Computed values

Compound & Symmetry & Method & Result \\
\hline
RbCd$_2$InCl$_6$ & #15 & r2SCAN+rVV10 & electrons per atom (filled shells, Rb 4p) 6.0; band centre from the valence band top (filled shells, Rb 4p) -9.77 eV; electrons per atom (filled shells, Cd 4d) 10; band centre from the valence band top (filled shells, Cd 4d) -7.91 eV; electrons per atom (filled shells, In 5s) 1.9; band centre from the valence band top (filled shells, In 5s) -1.94 eV \\
SrMg$_2$Ag$_2$ & #139 & DFT (r2SCAN) & elastic constant (C11) 53.5 GPa; elastic constant (C12) 36.1 GPa; elastic constant (C13) 36.3 GPa; elastic constant (C33) 68.9 GPa; elastic constant (C44) 19.4 GPa; elastic constant (C66) 18.3 GPa \\
ScPd$_3$Au$_4$ & #71 & DFT (r2SCAN) & colour CIELAB (L*) 80; colour CIELAB (a*) -3; colour CIELAB (b*) -1; colour CIELAB (C*) 4 \\
La2CoAl8 & P4/mmm & DFT (r2SCAN) & theoretical band gap 0.00 eV \\
Hf2ZrTaFe8 & P3m1 & DFT (r2SCAN) & quadrupole coupling size (Ta) 134 MHz; highest NQR line (Ta) 28.7 MHz \\
Cu$_2$GaAlSe$_4$ & #121 & DFT (r2SCAN) & bulk modulus 72 GPa \\
La$_2$Ni$_2$Zn & #127 & DFT (r2SCAN) & volume 21.1 Å³/atom \\
Rb3PbMg2F9 & P-3m1 & r2SCAN shifted to the HSE06 gap & refractive index at long wavelengths 1.53; electronic permittivity 2.35; refractive index at 589 nm 1.55; birefringence at long wavelengths 0.003; birefringence at 589 nm 0.002; Abbe number 58 \\